Computed values

crystal  space group  case  theory  volume [Å³ per atom]
TaZrCr2O8  Cmmm, orthorhombic  -  r2SCAN meta-GGA  11.0
In0.633Ga0.367N  P63mc  random alloy  r2SCAN meta-GGA  13.9
GaNiAg2F7  Imma, orthorhombic  -  r2SCAN+U  13.0
Cu2ZnGeS1.5Se2.5  I-42m, tetragonal  random substitutional alloy  r2SCAN meta-GGA  20.5